{"formula": "Y5Ge2Bi2", "sg": "Cmce", "xc": "r2SCAN+rVV10", "Y 4d PDOS at EF (states/eV/Y atom)": 1.09, "Ge 4s PDOS at EF (states/eV/Ge atom)": 0.005, "Ge 4p PDOS at EF (states/eV/Ge atom)": 0.068, "Bi 6s PDOS at EF (states/eV/Bi atom)": 0.007, "Bi 6p PDOS at EF (states/eV/Bi atom)": 0.068}
{"formula": "SrRhBN", "sg": "P4/nmm", "xc": "r²SCAN", "Sr 4d PDOS at EF (states/eV/Sr atom)": 0.052, "Rh 4d PDOS at EF (states/eV/Rh atom)": 0.79, "B 2p PDOS at EF (states/eV/B atom)": 0.075, "N 2p PDOS at EF (states/eV/N atom)": 0.10}
{"formula": "LaSnSb3", "sg": "Pbcm", "xc": "r2SCAN+rVV10", "La 5d PDOS at EF (states/eV/La atom)": 0.28, "La 4f PDOS at EF (states/eV/La atom)": 0.090, "Sn 5s PDOS at EF (states/eV/Sn atom)": 0.048, "Sn 5p PDOS at EF (states/eV/Sn atom)": 0.25, "Sb 5s PDOS at EF (states/eV/Sb atom)": 0.037, "Sb 5p PDOS at EF (states/eV/Sb atom)": 0.35}
{"formula": "Cu3Au4Ga", "sg": "Pmma", "xc": "r²SCAN", "Cu 3d PDOS at EF (states/eV/Cu atom)": 0.098, "Au 5d PDOS at EF (states/eV/Au atom)": 0.088, "Ga 4s PDOS at EF (states/eV/Ga atom)": 0.13, "Ga 4p PDOS at EF (states/eV/Ga atom)": 0.40}